* AgMg₂GaS₄ (Pmn2₁), temperature: 600, bands: hse06, carriers: holes, doping: 19: phonons at Γ and the response to a field (r²SCAN+rVV10) total (electronic + ionic) dielectric constant passed to AMSET 7.2, effective PO phonon energy ħω_PO 46 meV
* monticellite (calcium magnesium orthosilicate): phonons at Γ and the response to a field (r²SCAN) total (electronic + ionic) dielectric constant passed to AMSET 7.2, effective PO phonon energy ħω_PO 69 meV
* lanthanum magnesium titanate (P2₁/c): phonons at Γ and the response to a field (r²SCAN+U) total (electronic + ionic) dielectric constant passed to AMSET 31.0, effective PO phonon energy ħω_PO 65 meV
* AgGa₂AsSe₂ (I4̄m2): phonons at Γ and the response to a field (r²SCAN) total (electronic + ionic) dielectric constant passed to AMSET 12.3, effective PO phonon energy ħω_PO 25 meV
* AgMg₂InSe₄ (Pmn2₁), temperature: 600, bands: hse06, carriers: electrons, doping: 19: phonons at Γ and the response to a field (r²SCAN+rVV10) total (electronic + ionic) dielectric constant passed to AMSET 8.0, effective PO phonon energy ħω_PO 31 meV
* AgMg2AlTe4 (I-42m), temperature: 300, carriers: holes, doping: 19: phonons at Γ and the response to a field (r²SCAN+rVV10) total (electronic + ionic) dielectric constant passed to AMSET 8.1, effective PO phonon energy ħω_PO 32 meV
* BaMg2O3 (Immm): phonons at Γ and the response to a field (r²SCAN) total (electronic + ionic) dielectric constant passed to AMSET 15.3, effective PO phonon energy ħω_PO 54 meV
* Ag₂CdSnS₄ (Pmn2₁): phonons at Γ and the response to a field (r²SCAN) total (electronic + ionic) dielectric constant passed to AMSET 9.5, effective PO phonon energy ħω_PO 29 meV
* MgCd₂Se₂S (Cmc2₁): phonons at Γ and the response to a field (r²SCAN+rVV10) total (electronic + ionic) dielectric constant passed to AMSET 8.3, effective PO phonon energy ħω_PO 31 meV
* SrGeOSe2 (P212121): phonons at Γ and the response to a field (r²SCAN+rVV10) total (electronic + ionic) dielectric constant passed to AMSET 11.0, effective PO phonon energy ħω_PO 19 meV
* pyrite-type CdSe₂ (Pa3̄), temperature: 600, bands: hse06, carriers: holes, doping: 19: phonons at Γ and the response to a field (r²SCAN+rVV10) total (electronic + ionic) dielectric constant passed to AMSET 15.5, effective PO phonon energy ħω_PO 18 meV
* ZnAlAsSe (Pmn2₁), temperature: 900, bands: hse06, carriers: holes, doping: 19: phonons at Γ and the response to a field (r²SCAN) total (electronic + ionic) dielectric constant passed to AMSET 10.0, effective PO phonon energy ħω_PO 35 meV
* aluminium arsenide: phonons at Γ and the response to a field (r²SCAN+rVV10) total (electronic + ionic) dielectric constant passed to AMSET 10.2, effective PO phonon energy ħω_PO 50 meV
* CdSbP (C2), temperature: 600, bands: hse06, carriers: electrons, doping: 19: phonons at Γ and the response to a field (r²SCAN+rVV10) total (electronic + ionic) dielectric constant passed to AMSET 21.4, effective PO phonon energy ħω_PO 14 meV
* lithium indate (I4₁/amd): phonons at Γ and the response to a field (r²SCAN) total (electronic + ionic) dielectric constant passed to AMSET 21.8, effective PO phonon energy ħω_PO 63 meV
* CaCuSF (P4/nmm), temperature: 300, bands: hse06, carriers: electrons, doping: 19: phonons at Γ and the response to a field (r²SCAN) total (electronic + ionic) dielectric constant passed to AMSET 13.8, effective PO phonon energy ħω_PO 41 meV
* ordered Cd₀.₂Zn₀.₈Se (I4̄), temperature: 900, bands: hse06, carriers: electrons, doping: 19: phonons at Γ and the response to a field (r²SCAN) total (electronic + ionic) dielectric constant passed to AMSET 9.7, effective PO phonon energy ħω_PO 29 meV
* CuInSiS₄ (I4̄): phonons at Γ and the response to a field (r²SCAN+rVV10) total (electronic + ionic) dielectric constant passed to AMSET 9.0, effective PO phonon energy ħω_PO 30 meV
* olivine-type Mg₂GeSe₄: phonons at Γ and the response to a field (r²SCAN) total (electronic + ionic) dielectric constant passed to AMSET 10.5, effective PO phonon energy ħω_PO 34 meV
* Tl₂SiSe₃ (P1̄): phonons at Γ and the response to a field (r²SCAN+rVV10) total (electronic + ionic) dielectric constant passed to AMSET 19.7, effective PO phonon energy ħω_PO 12 meV
* CuTaO₃ (C2/m): phonons at Γ and the response to a field (r²SCAN+U) total (electronic + ionic) dielectric constant passed to AMSET 12.4, effective PO phonon energy ħω_PO 66 meV
* dipotassium sulfite (P3̄m1): phonons at Γ and the response to a field (r²SCAN) total (electronic + ionic) dielectric constant passed to AMSET 6.9, effective PO phonon energy ħω_PO 30 meV
* chalcopyrite CdGeP2 (I-42d), temperature: 600, bands: hse06, carriers: electrons, doping: 19: phonons at Γ and the response to a field (r²SCAN) total (electronic + ionic) dielectric constant passed to AMSET 13.2, effective PO phonon energy ħω_PO 38 meV
* ordered CdTe₀.₅Se₀.₅ (P4̄m2), temperature: 300, bands: hse06, carriers: electrons, doping: 19: phonons at Γ and the response to a field (r²SCAN+rVV10) total (electronic + ionic) dielectric constant passed to AMSET 10.4, effective PO phonon energy ħω_PO 23 meV
* ordered Mg₀.₇₅Zn₀.₂₅Se (P4̄3m): phonons at Γ and the response to a field (r²SCAN+rVV10) total (electronic + ionic) dielectric constant passed to AMSET 7.3, effective PO phonon energy ħω_PO 38 meV
* BiRuTe (P2₁/c), temperature: 600, bands: hse06, carriers: electrons, doping: 19: phonons at Γ and the response to a field (r²SCAN) total (electronic + ionic) dielectric constant passed to AMSET 37.3, effective PO phonon energy ħω_PO 25 meV
* LaAgOTe (P4/nmm), temperature: 900, bands: hse06, carriers: holes, doping: 19: phonons at Γ and the response to a field (r²SCAN) total (electronic + ionic) dielectric constant passed to AMSET 19.5, effective PO phonon energy ħω_PO 31 meV
* Th2Se5 (Pbcn), temperature: 600, carriers: holes, doping: 19: phonons at Γ and the response to a field (r²SCAN+rVV10) total (electronic + ionic) dielectric constant passed to AMSET 54.4, effective PO phonon energy ħω_PO 21 meV
* Cd5TeS4 (I-4m2): phonons at Γ and the response to a field (r²SCAN+rVV10) total (electronic + ionic) dielectric constant passed to AMSET 9.6, effective PO phonon energy ħω_PO 32 meV
* CaZn₂P₂ (P3̄m1), temperature: 600, bands: hse06, carriers: holes, doping: 19: phonons at Γ and the response to a field (r²SCAN) total (electronic + ionic) dielectric constant passed to AMSET 17.5, effective PO phonon energy ħω_PO 41 meV
* AgCuInGaTe4 (I-4): phonons at Γ and the response to a field (r²SCAN+rVV10) total (electronic + ionic) dielectric constant passed to AMSET 13.0, effective PO phonon energy ħω_PO 21 meV
* BiInS3 (P21/m): phonons at Γ and the response to a field (r²SCAN+rVV10) total (electronic + ionic) dielectric constant passed to AMSET 35.0, effective PO phonon energy ħω_PO 30 meV